oxygen-doped germanium (Fd-3m) with a substitutional dopant concentration of 6.8×10²⁰ cm⁻³ (1.56 at.%) (periodic array of neutral dopants, at the undoped r2SCAN lattice, site symmetry mm2, no spin-orbit coupling, conduction band edge taken at L) was studied in r2SCAN (remark: not checked against measurements; another form is close in energy, and other methods may prefer it; its carriers are neither clearly free nor bound), where its energy of the conduction valley at Γ relative to the band edge (undoped host) equals -0.061 eV, its change on doping in the energy of the conduction valley at Γ relative to the band edge equals 0.001 eV and its energy of the conduction valley at 0.81 of the way from Γ to X relative to the band edge (undoped host) equals 0.346 eV.
1.4×10²¹ cm⁻³ C-doped GaAlAs₂ (P-4m2 host, As-site dopant fraction 6.25%) (long-range-ordered alloy, regularly spaced neutral dopants, constrained to the pristine r2SCAN cell, no SO coupling) was studied in HSE06 on r²SCAN geometries (remark: not checked against measurements), where its energy of the conduction valley at Γ relative to the band edge (undoped host) equals 0.049 eV, its change on doping in the energy of the conduction valley at Γ relative to the band edge equals -0.122 eV, its energy of the conduction valley at 0.94 of the way from Γ to M relative to the band edge (undoped host) equals 0.254 eV and its change on doping in the energy of the conduction valley at 0.94 of the way from Γ to M relative to the band edge equals 0.050 eV.